According to optB88-vdW on rev-vdW-DF2 geometries, an ordered monolayer of the thiol C7H8S (R-SH → RS* + ½ H2, R = benzyl) on bare Mo(110) (3.58 molecules per nm², 1 per cell) (remark: this kind of calculation missed its lab check; such changes were mostly too negative; noisy by about 0.05 eV) has a ΔWF upon coating of -1.52 eV.